r2SCAN gives Ba₃RhCu (space group P2₁/m) an elastic constant C44 of 11.6 GPa, an elastic constant C55 of 7.7 GPa, an elastic constant C66 of 5.5 GPa, an elastic constant C15 of 5.5 GPa, an elastic constant C25 of -2.4 GPa and an elastic constant C35 of -2.6 GPa.
r2SCAN predicts that Ti₃TaW (space group C2/m) has an atomic volume of 17 Å^3/atom.